Q: What does binary-encounter-Bethe (BEB) theory on G0W0 levels//ωB97X-D3(BJ) give for gaseous BH(OH) (name: hydrido(hydroxo)boron) (remark: not checked against measurements)?
A: The total cross section for ionization by electron impact at 70 eV is 4.33 Å², the total cross section for ionization by electron impact at 100 eV is 4.26 Å², the total cross section for ionization by electron impact at 200 eV is 3.46 Å², the total cross section for ionization by electron impact at 500 eV is 2.07 Å² and the total cross section for ionization by electron impact at 1000 eV is 1.27 Å².

Task: estimate the binary-encounter-Bethe (BEB) theory on G0W0 levels//ωB97X-D3(BJ) result for gaseous SiEt2Cl (name: chlorodiethylsilicon) (remark: not checked against measurements).
Answer: total cross section for ionization by electron impact at 70 eV 19.2 Å², total cross section for ionization by electron impact at 100 eV 18.3 Å², total cross section for ionization by electron impact at 200 eV 14.1 Å², total cross section for ionization by electron impact at 500 eV 8.05 Å² and total cross section for ionization by electron impact at 1000 eV 4.82 Å²

Q: What does binary-encounter-Bethe (BEB) theory on Hartree-Fock orbitals with an ωB97M-V threshold give for gaseous Zr(NHtBu)(OMe)3 (name: (tert-butylamido)trimethoxozirconium) (remark: not checked against measurements)?
A: The total cross section for ionization by electron impact at 70 eV is 29.3 Å², the total cross section for ionization by electron impact at 100 eV is 29.1 Å², the total cross section for ionization by electron impact at 200 eV is 23.8 Å², the total cross section for ionization by electron impact at 500 eV is 14.3 Å² and the total cross section for ionization by electron impact at 1000 eV is 8.71 Å².

Task: estimate the binary-encounter-Bethe (BEB) theory on G0W0 levels//ωB97X-D3(BJ) result for gaseous TaOBr (name: bromooxotantalum) (remark: not checked against measurements; a ground state's spin is unsure).
Answer: total cross section for ionization by electron impact at 70 eV 11.1 Å², total cross section for ionization by electron impact at 100 eV 10.6 Å², total cross section for ionization by electron impact at 200 eV 8.29 Å², total cross section for ionization by electron impact at 500 eV 4.83 Å² and total cross section for ionization by electron impact at 1000 eV 2.92 Å²

Task: estimate the binary-encounter-Bethe (BEB) theory on G0W0 levels//ωB97X-D3(BJ) result for gaseous Se(NEt2)(OH) (name: (diethylamido)(hydroxo)selenium) (remark: not checked against measurements).
Answer: total cross section for ionization by electron impact at 70 eV 20.5 Å², total cross section for ionization by electron impact at 100 eV 19.9 Å², total cross section for ionization by electron impact at 200 eV 15.7 Å², total cross section for ionization by electron impact at 500 eV 9.18 Å² and total cross section for ionization by electron impact at 1000 eV 5.55 Å²

Task: estimate the binary-encounter-Bethe (BEB) theory on G0W0 levels//ωB97X-D3(BJ) result for gaseous TiMeF2 (name: difluoro(methyl)titanium) (remark: not checked against measurements).
Answer: total cross section for ionization by electron impact at 70 eV 8.90 Å², total cross section for ionization by electron impact at 100 eV 9.11 Å², total cross section for ionization by electron impact at 200 eV 7.85 Å², total cross section for ionization by electron impact at 500 eV 4.95 Å² and total cross section for ionization by electron impact at 1000 eV 3.10 Å²

Task: estimate the binary-encounter-Bethe (BEB) theory on G0W0 levels//ωB97X-D3(BJ) result for gaseous AlH (name: aluminium monohydride) (remark: not checked against measurements).
Answer: total cross section for ionization by electron impact at 70 eV 4.54 Å², total cross section for ionization by electron impact at 100 eV 3.96 Å², total cross section for ionization by electron impact at 200 eV 2.70 Å², total cross section for ionization by electron impact at 500 eV 1.41 Å² and total cross section for ionization by electron impact at 1000 eV 0.817 Å²

Q: What does binary-encounter-Bethe (BEB) theory on G0W0 levels//ωB97X-D3(BJ) give for gaseous ReOF (name: fluorooxorhenium) (remark: not checked against measurements)?
A: The total cross section for ionization by electron impact at 70 eV is 7.92 Å², the total cross section for ionization by electron impact at 100 eV is 7.96 Å², the total cross section for ionization by electron impact at 200 eV is 6.73 Å², the total cross section for ionization by electron impact at 500 eV is 4.19 Å² and the total cross section for ionization by electron impact at 1000 eV is 2.60 Å².